DFT results

HSE06 run on MgCuP (space group P63mc), (11-20) surface, 9.9 Å film (remark: doubtful: the cells may differ in a second way, such as a distortion that only some of them made, so their differences needn't come from the stated change) finished: theoretical band gap = 1.31 eV
r2SCAN run on trigonal BaCo₂F₆ (112̄0) surface (space group P3̄1m, no. 162), 5.3 Å slab finished: ionization energy = 5.52 eV
r2SCAN run on ScZr2Fe, (001) film, about 8 Å thick (on the ordered crystal's own axes), with Ru for the outermost Fe finished: density of states within about 0.2 eV of the Fermi level = 1.243 states/eV per atom
PET-OMAD-S+D3(BJ) (machine-learned potential) run on monoclinic Rb₆TaNbSe₆Te₂ (space group Cm, no. 8) finished: bulk modulus = 19 GPa
PBEsol run on tetragonal Pd₁₅CuIn₄ (space group P4/mmm, no. 123), neutral N interstitial (Nᵢ), relative to the pure elements, supercell of 40 atoms finished: defect formation energy = 1.38 eV
HSE12+SOC run on tetragonal thorium nitride chloride (100) surface (space group P4/nmm, no. 129), 12.1 Å slab finished: theoretical smallest direct gap = 4.476 eV
r2SCAN run on monoclinic Ta₃Nb₃W (space group Cm, no. 8) finished: energy of formation = -0.01 eV/atom
EV93 run on tetragonal Sr₂Cu₂ZnO₂Se₂ (100) surface (space group I4/mmm, no. 139), 8.1 Å slab finished: ionization energy = 3.34 eV
PBEsol run on orthorhombic Sc₂Pt₄SiGe (space group Amm2, no. 38) finished: volume = 16.0 Å³/atom
r2SCAN+rVV10 run on YNiZn3 (space group P21/m), (100) surface, 12.1 Å film finished: density of states within about 0.2 eV of the Fermi level = 0.582 states/eV per atom
vdW-DF-cx run on rhombohedral lanthanum gallium oxide (space group R3̄c, no. 167), substitutional Pb on the Ga site (Pb_Ga), substitution level 1/8 finished: theoretical gap between filled and empty levels = 0.031 eV
r2SCAN+D4 run on monoclinic In₅AlP₅As (space group Pm, no. 6), neutral In vacancy (V_In) (site 1 of 5), 24-atom simulation cell finished: theoretical gap between filled and empty levels = 0.000 eV